Computed values

β-gallium sesquioxide (C2/m), In_Ga-Mg_Ga, charge 0, spin 1/2, on the Ga site with 6 O at a mean 2.00 Å and the Ga site with 6 O at a mean 2.00 Å, about C1 symmetry, nucleus: Ga with 6 O at 1.93 to 2.09 Å, 2.09 Å from the atom with the most spin / PBEsol on HSE06 geometries / ⁶⁹Ga quadrupole coupling constant: 14.2 MHz / site spin magnetisation (Voronoi-cell integration): -0.004 electrons
gallium mononitride, Mn_Ga-V_N, charge +2, spin 3/2, about Cs symmetry, nucleus: Ga with 4 N at 1.94 to 1.98 Å, 3.27 Å from the atom with the most spin / HSE06 (remark: may be spin-contaminated) / ⁶⁹Ga quadrupole coupling constant: 7.60 MHz / electric field gradient asymmetry parameter: 0.17 / site spin magnetisation (Voronoi-cell integration): 0.006 electrons / s contribution to the site's PAW-sphere spin magnetisation: 0.004 electrons / p-projected spin magnetization within the atom's PAW sphere: 0.006 electrons